Computed values

With HSE06 hybrid DFT, we obtain for V2FeNi3 (P4/mmm) a net magnetization of 0.6 μB/atom. Calculations on CH8N4O4S (P-1) (under 1.5 GPa) with DD-r2SCANH yield a computed band-gap energy of 9.4 eV. With vdW-DF-C09, we obtain for RbLiHfF6 (P312) a formation energy per atom of -3.6 eV/atom. Calculations on Fe2AsI (R3m) (under 1.5 GPa) with rev-vdW-DF2 yield a V/N of 19 Å^3/atom.